{"compound": "CoAl2", "space_group": "Cmcm, No. 63", "method": "MACE-MPA-0 (machine-learned potential)", "remark": "doubtful: it relaxed to a cell whose proportions differ from the given one's by over 8%", "shear modulus (VRH average) [GPa]": 33.52, "VRH Young's modulus [GPa]": 93.43, "ν_VRH": 0.394, "longitudinal wave velocity of the polycrystalline aggregate [km s⁻¹]": 6.234, "transverse sound velocity vt of the polycrystalline aggregate [km s⁻¹]": 2.612, "Debye characteristic temperature from elastic data [K]": 376.8}